Computed values

[HSE06] zircon-type LuVO4 [I41/amd], Sc substituting for Lu, 1 in 8 (remark: doubtful: it includes the strain energy of another functional's geometry): substitutional energy = 0.66 eV
[r²SCAN+SOC] Al4NP3 [No. 8], Sn atom occupying an Al lattice site (site 3 of 4), 1 in 16 (remark: doubtful: it includes the strain energy of another functional's geometry): substitutional energy = 2.51 eV